Task: estimate the r²SCAN molecular dynamics result for the recoil ejection of Si from the surface of α-cristobalite SiO2(101) with 4.9 single silanols per nm², then modified (OH replaced by Cl: 1.2 per nm²) (kick along the outward normal to the Si atom, which has 4 Si-O bonds to the surface and lies 2.77 Å below the highest atom, 1.63 nm² cell at 0 K, one trajectory after a recoil of 30.48 eV).
Answer: kinetic energy of the Si along the normal (at 35.39 fs) 5.89 eV, kinetic energy of the Si along the normal (at 42.57 fs) 4.58 eV, kinetic energy of the Si along the normal (at 53.07 fs) 3.44 eV, kinetic energy of the Si along the normal (at 63.57 fs) 2.79 eV and kinetic energy of the Si along the normal (at 75.57 fs) 2.48 eV